Computed values

Q: What does r²SCAN+rVV10 give for Rb4HgAs2 (R-3m)?
A: The E_f is -0.5 eV atom⁻¹.

Q: What does r2SCAN give for NiScTe (Pnma)?
A: The E_f is -0.7 eV atom⁻¹.

Task: estimate the r²SCANh result for orthorhombic ScLaSe₃ (Pnma).
Answer: E_f -2.2 eV atom⁻¹

Task: estimate the PBEsol result for Ti2Nb2As3 (I213).
Answer: E_f -0.8 eV atom⁻¹